First-principles data

Task: estimate the r2SCAN+U result for NbMnBiO₅ (P1̄).
Answer: spacing between the uppermost valence band and the next one of like spin 0.18 eV

Task: estimate the r2SCAN result for TaZrAs (Pnma).
Answer: Im ε_inter at ħω = 3 eV 15 and Im ε_inter at ħω = 5 eV 12